Simulation summary

formula	system	method	remark	highest occupied state of the slab referenced to the vacuum level [eV]	slab CBM vs. vacuum [eV]
a-SiO2 slab with 4.1 surface OH per nm²	full inhibitor layer of (dimethylamino)dimethyl(octyl)silane (bound by SiMe2(nOct)(NMe2) + H* → SiC10H23* + C2H7N), surface cell area 1.45 nm², 2.8 molecules nm⁻²	r2SCAN+rVV10	one patch of a glass that a learned potential made; the slab has a lower form	-6.48	-1.10